DFT results

[DFT (r2SCAN)] orthorhombic Ta3N5, (100) facet, outermost layer Ta3N5, subsurface Ta3N5, from the bulk band edges: electron affinity χ = 4.0 eV